r2SCAN run on TaWSi2C4 (#156), -2.4% (0001) biaxial strain, out-of-plane dimension fixed finished: DOS within ~0.2 eV of E_F = 0.365 states/eV per atom, strain energy per atom = 23.44 meV per atom, average of the two in-plane principal stresses (tension taken as positive) = -13.59 GPa